| Compound | Space group | Case | Functional | Remark | Result |
|---|---|---|---|---|---|
| vitreous GeSe | - | one He atom, transition state with closest guest–host pair He···Se at 2.78 Å, in one cell's bottleneck centred 2.5 Å from the nearest atom of the glass without the guest | r2SCAN+rVV10 | a learned potential made the glass | helium partial charge from Bader analysis -0.04 e; displacement of the most displaced atom of the amorphous host 0.31 Å; glass strain energy 0.08 eV |
| bare Ta(110) | - | ordered monolayer of the thiol C6HF5S (R-SH → RS* + ½ H2, R = pentafluorophenyl), 3.72 molecules per nm², 2 per cell | BEEF-vdW on rev-vdW-DF2 geometries | not checked against measurements | WF of the uncoated surface 5.01 eV |
| InGaZnO4 | P2/m | W on Ga's site, Ga and Zn ordered in rows, charge +2, spin 1/2, about Cs symmetry, nucleus: In with 6 O at 2.12 to 2.29 Å, 3.69 Å from the atom with the most spin, mean of 2 alike | HSE06 | sensitive to the k-mesh; the isotropic part lacks core polarization | Fermi contact hyperfine parameter a of ¹¹⁵In 37.2 MHz; axial hyperfine parameter b for indium-115 (with A∥ = a + 2b) 1.52 MHz |
| tetragonal hafnium(IV) silicate | I4₁/amd | Si_Hf-Si_Hf complex, charge +1, spin 1/2, about C1 symmetry, nucleus: O with 1 Si at 1.70 Å and 1 Hf at 2.35 Å, with the most spin | PBEsol on HSE06 geometries | - | isotropic part of the ¹⁷O hyperfine tensor -17.8 MHz; ¹⁷O anisotropic HFCC A_aniso (A∥ = A_iso + 2A_aniso) -89.4 MHz; ¹⁷O NQCC -9.19 MHz; atomic spin population (Voronoi partitioning) 0.614 electrons |
| Ru(CO)₄(a) → Ru(CO)₃(a) + CO(a) on Al-terminated RuAl(100) with 1.9 adsorbed CH₃CH(CH₂)CH₃ per nm² | - | in-plane cell area 1.07 nm² | harmonic transition-state theory on RPBE//rev-vdW-DF2 | may be too fast, as any rise to the separated fragments isn't counted | log10 of the reactive uptake coefficient at 300 °C, excluding site blocking by the layer 0.0 |
| AbC CbA-stacked ZrSSe/SnS₂ heterobilayer with ZrSSe on top, ordered Se-Zr-S from the bottom | - | anion positions in capital letters, lowest plane first, strained to remove the lattice mismatch | optB86b-vdW | not checked against measurements | ΔV (top vacuum − bottom vacuum) -61.9 mV |
| monoclinic hafnium(IV) oxide | P2₁/c | Lu_Hf-Zr_Hf complex, charge 0, spin 1/2, about C1 symmetry, nucleus: Lu with 7 O at 2.14 to 2.33 Å, part of the defect, 2.25 Å from the atom with the most spin | DD-PBE0 on HSE06 geometries | - | atomic spin population (Voronoi partitioning) -0.001 electrons |
| In in place of one Ti atom 0.2 Å below the Si/Ti-terminated Ti5Si3(0001) surface | - | - | rev-vdW-DF2 | this method missed its lab check on pure metals | ΔE_sub (In from InH₃(g) − 3/2 H₂(g), Ti to Ti(s)) -1.91 eV; segregation energy ΔE_seg referenced to a like site 5.1 Å beneath the surface (negative values favour this site) -1.63 eV |
| cubic ordered In₀.₂₅Al₀.₇₅P | P4̄3m | Si_P, chemically ordered alloy, elemental reservoirs (Δμ_i = 0 for all species) | rev-vdW-DF2 with HSE06 band edges | not checked against measurements | formation energy for E_F in the middle of the band gap 2.07 eV; preferred defect charge q with the electron chemical potential at mid-gap -1 e |
| a-In-Ga-O (cation ratio In:Ga = 3:1) | - | Ga atom (bonded to 5 O; 3.98 Å from the defect) at interstitial H (charge +1; as a hydroxyl; nearest metals In at 2.6 Å, In at 2.6 Å, In at 2.6 Å, In at 2.8 Å and In at 3.2 Å) | r2SCAN | such values missed their lab check; a learned potential made the glass; includes a lasting rearrangement of the glass | ⁷¹Ga NMR quadrupolar coupling parameter C_Q 21.7 MHz; EFG asymmetry parameter η 0.39 |
| a-In-Zn-O (cation ratio In:Zn = 5:1) | - | In atom (bonded to 6 O; 3.97 Å from the defect) at an O vacancy holding one H (charge +1; as H on metal; the missing O was bonded to 3 In and 1 Zn; nearest metals In at 2.1 Å, In at 2.2 Å, In at 2.6 Å, Zn at 3.3 Å and In at 3.4 Å) | r2SCAN | not checked against measurements; a learned potential made the glass; without the cell's charged background, about 0.2 eV higher per unit of positive charge; with the core hole its sign may differ | ΔE_B(In 1s, initial state) with respect to the pristine-film In average 0.51 eV; defect-induced initial-state shift in the In 1s binding energy of the same atom 0.02 eV |
| 2Cl_Se (adjacent sites, opposite Se planes) in freestanding 1L 2H-WSe₂ | - | - | HSE06 | a lower bound, as the guest's own compounds aren't counted; not checked against measurements | formation energy in charge state 0, W-rich conditions, with Cl in equilibrium with Cl₂ gas 0.56 eV; formation energy in charge state 0, Se-rich conditions, with Cl in equilibrium with Cl₂ gas 2.50 eV |